{"compound": "O vacancy near the interface of a SiO2 layer on the polar faces of Al0.25Ga0.75N", "system": "5.9 Å into the amorphous SiO2 from interface 1, the metal face, (0001), of Al0.25Ga0.75N against SiO2, total charge 0, reaction: among the atoms of Si-Si + a free H atom, a step that forms Si-H", "method": "DFT-r2SCAN", "remark": "one path at one site in one model; a more direct path may be much lower; the start was held apart, and is no minimum; a doubtful saddle; no saddle lies above both ends; only H's modes are counted; not checked against measurements", "ZPE correction to E_a,fwd with ordinary hydrogen (protium) [eV]": 0.000, "ZPE correction to the forward barrier (D) [eV]": 0.000, "zero-point energy correction to the reverse barrier for hydrogen [eV]": -0.189, "ΔZPE of the reverse barrier with deuterium [eV]": -0.134, "ΔE_ZPE (reaction, H) [eV]": 0.189, "ZPE correction to ΔE_rxn with D in place of H [eV]": 0.134}
{"compound": "a Ge dangling bond (backed by two Ge and one Si) near the interface of SiO2 on relaxed Si0.25Ge0.75(001)", "system": "0.5 Å into the Si0.25Ge0.75 from interface 2, total charge +1, reaction: Ge-H → bare Ge + H in a nearby bond", "method": "DFT-r2SCAN", "remark": "one path at one site in one model; more than one step, with one saddle converged; a carrier stays in the bands, so the reacting atoms have another charge; only H's modes are counted; the same calculation in HSE06 missed its lab check", "ZPE correction to E_a,fwd with ordinary hydrogen (protium) [eV]": -0.062, "ZPE correction to the forward barrier (D) [eV]": -0.044, "zero-point energy correction to the reverse barrier for hydrogen [eV]": -0.049, "ΔZPE of the reverse barrier with deuterium [eV]": -0.034, "ΔE_ZPE (reaction, H) [eV]": -0.013, "ZPE correction to ΔE_rxn with D in place of H [eV]": -0.009}